Simulation summary

formula, case, method, remark, distance from La to its nearest atom [Å]
La_i in a-SiCN:H ([H] = 39 at.%), "q = +3, ensemble mean over amorphous models, lowest-energy site in each", r2SCAN, this method missed its lab check; the glass is a bond-switching model, 2.38
extra La atom in organosilicate glass (SiCOH) with CH2 as a quarter of its bridges, "q = +2, ensemble mean over amorphous models, lowest-energy site in each", r2SCAN, this method missed its lab check; the glass is a bond-switching model, 2.52